vdW-DF3-opt1 predicts that SrBiAs in Cmcm (remark: doubtful) has a density of electronic states g(E) within roughly 0.4 eV on either side of the Fermi level of 0.370 states/eV per atom.

DFT (PBEsol) predicts that NbTi5C6 in #164 has a density of electronic states g(E) within roughly 0.4 eV on either side of the Fermi level of 0.220 states/eV per atom.